Calculations on Ba<sub>3</sub>Ge<sub>2</sub>N<sub>2</sub> (P2<sub>1</sub>/m) with r²SCAN+rVV10 yield a modulus of rigidity (G) of 24.1 GPa, a Young's modulus E of 61.7 GPa, a Poisson ratio (ν) of 0.28, a volumetric mass density of 5.43 g/cm3, a bulk modulus of 46.3 GPa and an elastic anisotropy index Aᵁ of 0.53.